DFT results

## Al5 Cu1 Ni2 (R3m), (11-20) slab, film 4.2 angstroms in thickness
HSE03 results
work function: 4.38 eV

## C3 Ti3 V1 (Cmcm), (001) slab, film 10.8 angstroms in thickness
HSE results
calculated band-gap energy: 0.00 eV

## Ba2 Mn1 S3 (Pnma), neutral vacancy on the Ba sublattice (VBa) (10-fold site), calculated in a cell of 48 atoms
GGA-PBEsol results
remark: not the ground state
calculated largest gap near EF: 0.510 eV
calculated gap between the highest occupied and lowest unoccupied levels: 0.000 eV

## Br5 In1 Na4, (100)-oriented film, approximately 14 Å thick, {310} in cubic notation, with potassium replacing the outermost sodium
HSE results
electron affinity: 1.15 eV

## Mg4In4Sn (I4/mmm), neutral Sn interstitial, 27-atom cell, from the pure elements
r2SCAN+rVV10 results
defect formation energy: 2.25 eV

## Ag2Cu3Al (P2/m), (110) surface, 9.4 Å film
HSE12 results
density of electronic states g(E) within roughly 0.2 eV on either side of the Fermi level: 0.247 states/eV per atom

## B4 Ta2 Ti1 (Immm)
r²SCAN results
unit-cell edge length a: 3.099 Å
length of lattice vector b: 3.269 Å
c: 13.94 Å

## Al6 In1 Sb7 (R3m), Ga substituting for In (GaIn), substitution level 1/4
PET-OMat-S (machine-learned potential) results
substitutional energy: -0.21 eV

## Ni2 Pd2 Zn3 (R-3m)
r²SCAN results
remark: doubtful: it includes the strain energy of another functional's geometry
formation enthalpy: -0.31 eV/atom

## Ir1 Nb4 Pd3 Si4 (Pm), neutral C in an interstitial position (C_i), 24-atom supercell, referenced to the pure elements
PET-OMat-S (machine-learned potential) results
defect formation energy: 1.99 eV

## Ag1 La2 Pt3 Sn4 (P-4m2)
MS-PBEl results
density of electronic states g(E) within roughly 0.4 eV on either side of the Fermi level: 0.440 states/eV per atom

## Co1 Ta2 Ti2 (I4/mmm), neutral Co-on-Ta antisite (CoTa), calculated in a cell of 25 atoms
optB86b-vdW results
spin polarization near the Fermi level: -0.90 %
maximum spin magnetic moment on a single atom: 0.300 μB